DFT results

At the DFT-r2SCAN level, Ca2B6O11(001) surface (P21/c, #14) (BO (out of BO2) termination above B, O (out of BO2), O, BO, BO, CaO2, 2 O, BO, Ca, BO, BO, Ca, BO, 2 O, CaO2, BO, BO, O and BO2) shows a filled surface states above valence top of 0.93 eV, an empty surface states below conduction bottom of 0.20 eV and a tensile surface stress averaged over directions of -0.6 N/m.
At the r²SCAN+U level, MoMnSr2O6(10-1) surface (P21/c, #14) (O termination above O and O) shows a filled surface states above valence top of 0.37 eV and a tensile surface stress averaged over directions of 0.7 N/m.
At the DFT-r2SCAN level, Ca2B2O5(10-4) surface (P21/c, #14) (O termination above 2 O) shows a filled surface states above valence top of 0.32 eV, an empty surface states below conduction bottom of 0.22 eV and a tensile surface stress averaged over directions of 0.4 N/m.
At the DFT-r2SCAN level, Ti2CaF10(001) surface (C2, #5) (half a plane of F termination above F and TiF) shows a filled surface states above valence top of 0.32 eV, an empty surface states below conduction bottom of 0.16 eV and a tensile surface stress averaged over directions of 0.3 N/m.
According to r²SCAN+U, Mn2Sr3O8(01-12) surface (R-3m, #166) (O termination above Sr, O and Mn) has a filled surface states above valence top of 0.39 eV and a tensile surface stress averaged over directions of 0.8 N/m.
According to r²SCAN+rVV10, MgTe(100) surface (F-43m, #216) (half a plane of Mg termination above Te) has a filled surface states above valence top of 0.91 eV and a tensile surface stress averaged over directions of -0.7 N/m.
At the DFT-r2SCAN level, Al2ZnO4 spinel(100) surface (half a plane of Zn termination above 2 O) shows a filled surface states above valence top of 0.44 eV, an empty surface states below conduction bottom of 0.71 eV and a tensile surface stress averaged over directions of 1.0 N/m.
At the DFT-r2SCAN level, titanite-type TaAlCaO5(001) surface (half a plane of CaAlO termination above O) shows a filled surface states above valence top of 0.43 eV and a tensile surface stress averaged over directions of 2.7 N/m.